Calculated properties

Within r2SCAN, Ge on Al's site next to Zr on Al's site in α-Al2O3 in R-3c (charge -2) is found to have a Bader charge of O (mean over 3 atoms 6.1 Å from the defect's centre) of -1.67 e. A surface O atom (bonded to 3 Hf, and to Co of the adsorbate; 1.2 Å below the adsorbate-free surface's top heavy atom) beside the adsorbed product of the step Co(CO)3(NO) → Co(CO)2(NO)* + CO on hydroxylated monoclinic HfO2 (-111) facet with 2.3 terminal OH and 2.3 μ-OH groups per nm² (coverage 0.76 per nm²) was studied in r2SCAN on r2SCAN+rVV10 geometries (remark: the product may have lower forms), where its Bader charge of O (ground state) equals -1.30 e. Within r2SCAN on r2SCAN+rVV10 geometries, an O atom (in O2; bonded to O; accepting an H bond from N) of reacted O3 (split into H2NO (with NH2 from the slab, with no bond to the surface) and O2 (on Si)) on β-Si3N4(10-10) with 4.5 NH2 and 4.5 NH per nm² (coverage 0.76 per nm²) (remark: other products may be lower) is found to have a Bader charge of O (ground state) of -0.23 e. An O atom (in CH2O2; bonded to C, and to Si of the surface) of reacted HCOOH (inserted into a surface Si-Si bond) on Si(100)-(2×1) with the dangling bond of every dimer atom saturated by one F (coverage 0.85 per nm²) was studied in r2SCAN on r2SCAN+rVV10 geometries (remark: other products may be lower), where its Bader charge of O (ground state) equals -1.39 e, its Bader charge of O (with the core hole, counting its charge) equals -0.81 e and its adsorbate's gain of Bader electrons with the core hole (which overstates the charge transfer) equals 0.31. F incorporated on the O sublattice complexed with Ge incorporated on the Y sublattice in C-type yttria (charge 0, on the Y site with 6 O at 2.28 Å) was studied in r2SCAN, where its Bader charge of O (mean over 2 atoms 3.7 Å from the defect's centre) equals -1.46 e, its Bader charge of Y (one atom 4.3 Å from the defect's centre) equals 2.20 e and its Bader charge of Y (mean over 3 atoms 4.5 Å from the defect's centre) equals 2.20 e. Within r2SCAN on r2SCAN+rVV10 geometries, an O atom (bonded to Ru; one of 2 alike) of intact adsorbed RuO4 on Si0.5Ge0.5(100) with Si–OH and Ge–H on every dimer, alternating sides along the dimer row (coverage 0.82 per nm²) (remark: one random arrangement of the alloy; at best metastable, as a reacted form is lower; a bond of the surface opens; less sure, as electrons probably drifted into a level that the hole pulls down) is found to have a Bader charge of O (with the core hole, counting its charge) of -0.44 e and an adsorbate's gain of Bader electrons with the core hole (which overstates the charge transfer) of 0.60. A surface O atom (bonded to 4 La; 0.8 Å below the adsorbate-free surface's top heavy atom) beside reacted HCOOH (split into CHO2 (on La) and H (on O)) on hexagonal La2O3 with a bare (0001) surface (coverage 0.83 per nm²) was studied in r2SCAN on r2SCAN+rVV10 geometries (remark: other products may be lower), where its Bader charge of O (ground state) equals -1.36 e. An O atom (in C10H10O3Sc; bonded to C and O; accepting an H bond from O; one of 2 alike) of the adsorbed product of the step O-Sc(C5H5)2* + O3 → O-Sc(C5H5)(C5H5O3)* (earlier: ScCp3 binds at O-H and loses Cp as CpH) on α-cristobalite SiO2(101) with 4.9 single silanols per nm² (coverage 0.61 per nm²) was studied in r2SCAN on r2SCAN+rVV10 geometries (remark: the product may have lower forms), where its Bader charge of O (ground state) equals -0.56 e and its range of the initial-state O 1s shifts over the like atoms (highest less lowest) equals 0.15 eV. Within r2SCAN on r2SCAN+rVV10 geometries, an O atom (in C6O5W; bonded to C, and to Al of the surface; O-C 1.28 Å, O-surface Al 1.90 Å) of reacted W(CO)6 (split into C6O5W (on Al and N) and O (on Al)) on clean (10-10)-oriented AlN surface (coverage 1.08 per nm²) (remark: other products may be lower) is found to have a Bader charge of O (ground state) of -1.35 e, a Bader charge of O (with the core hole, counting its charge) of -0.80 e and an adsorbate's gain of Bader electrons with the core hole (which overstates the charge transfer) of 0.31. Within r2SCAN on r2SCAN+rVV10 geometries, an O atom (in C11H10Co2O5; bonded to C; O-C 1.18 Å) of the adsorbed product of the step CCTBA → CO* + C11H10Co2O5* (CCTBA dissociates at its Co-C bond) on clean Co(0001) surface (coverage 1.19 per nm²) (remark: the product may have lower forms) is found to have a Bader charge of O (ground state) of -1.16 e, a Bader charge of O (with the core hole, counting its charge) of -0.76 e and an adsorbate's gain of Bader electrons with the core hole (which overstates the charge transfer) of 0.95. Within r2SCAN, La incorporated on the Zr sublattice complexed with Y incorporated on the Zr sublattice in HfZrO4 (HZO) in No. 7 (polar orthorhombic phase, Hf and Zr in alternate (001) planes, charge 0) is found to have a Bader charge of O (one atom 5.7 Å from the defect's centre) of -1.33 e. An O atom (bonded to H and C, and to Zr of the surface; donating an H bond to O) of intact adsorbed EtCOOH on bare monoclinic ZrO2(-111) (coverage 0.75 per nm²) was studied in r2SCAN on r2SCAN+rVV10 geometries (remark: at best metastable, as a reacted form is lower; a bond of the surface opens), where its Bader charge of O (ground state) equals -1.22 e, its Bader charge of O (with the core hole, counting its charge) equals -0.79 e and its adsorbate's gain of Bader electrons with the core hole (which overstates the charge transfer) equals 0.30. O migration by the interstitial mechanism in NbSi2 in P6222 (at the highest saddle for diffusion within the (001) plane, O next to 2 Si and 2 Nb) was studied in r2SCAN, where its Bader charge of O equals -1.59 e and its Bader volume of O equals 9.4 Å³. Within r2SCAN, F on O's site next to a vacancy of O in ZrSiO4 in I41/amd (charge -1) is found to have a Bader charge of O (mean over 2 atoms 3.8 Å from the defect's centre) of -1.48 e, a Bader charge of O (mean over 3 atoms 4.0 Å from the defect's centre) of -1.49 e, a Bader charge of O (mean over 2 atoms 4.1 Å from the defect's centre) of -1.50 e, a Bader charge of O (one atom 5.3 Å from the defect's centre) of -1.49 e, a Bader charge of O (one atom 5.4 Å from the defect's centre) of -1.49 e and a Bader charge of O (one atom 5.9 Å from the defect's centre) of -1.46 e. Within r2SCAN, an O atom (bonded to 2 Zr at 2.17 to 2.28 Å, 1 Hf at 2.21 Å and 1 La at 2.54 Å; bonded to the added La; 4.0 Å into the orthorhombic Hf0.5Zr0.5O2 from the electrode's outer plane that the polarization points towards) at La on Hf's site (2.4 Å into the orthorhombic Hf0.5Zr0.5O2 from the electrode's outer plane that the polarization points towards) in a stack of Hf0.5Zr0.5O2 (orthorhombic) between two W(001) contacts (remark: one small model of the interface) is found to have a Bader charge of O (ground state) of -1.39 e and a gain of electrons on the atom with a core hole (in the bands within about 1 eV of the Fermi level) of 0.00. A surface O atom (bonded to 2 Sn, and to Mo of the adsorbate; 0.2 Å above the adsorbate-free surface's top heavy atom) beside reacted MoF6 (split into F5Mo (on O and Sn) and F (on Sn)) on clean rutile SnO2(110) (coverage 0.78 per nm²) was studied in r2SCAN on r2SCAN+rVV10 geometries (remark: other products may be lower; less sure, as electrons probably drifted into a level that the hole pulls down), where its Bader charge of O (with the core hole, counting its charge) equals -0.71 e.